When cubic lead titanate in #221 (optimized from Pm-3m input geometry) is calculated with GW (G0W0@PBE), the calculated energy band gap is 2.8 eV. When Sn4Ni3Ru in #146 is calculated with RPBE, the volume per atom is 17 Å3/atom. We ran SevenNet-0 (machine-learned potential) on β-cobalt aluminide (ε_[111] = +1.5%, uniaxial) and found that its total energy per atom referenced to zero strain is 2.135 meV per atom and its uniaxial stress (+ tensile, − compressive) is 3.759 GPa. We ran PBE+D3(BJ) on TiAsCl in P3m1 (+3% biaxial strain in the (0001) plane, other dimensions held) (remark: without LO-TO splitting) and found that its highest-frequency Γ mode without LO–TO splitting is 310 cm⁻¹.